Calculated properties

[TPSS] TiAlAs2 (space group P-4m2) (remark: doubtful: it includes the strain energy of another functional's geometry): formation enthalpy = -0.3 eV/atom
[MACE-MPA-0 (machine-learned potential)] collapsed tetragonal LaFe2As2 (space group I4/mmm): formation enthalpy = -0.7 eV/atom